{"compound": "gaseous ZrCl4(thf)", "system": "name: tetrachloro(tetrahydrofuran)zirconium", "method": "ωB97X-D3(BJ)", "largest Cl-Zr-O angle [degrees]": 178}
{"compound": "gaseous ZrCl3(O2CH)⁺", "system": "doublet, cation of: trichloro(formato)zirconium", "method": "ωB97X-D3(BJ)", "largest Cl-Zr-O angle [degrees]": 134, "O-Zr-O angle [degrees]": 62}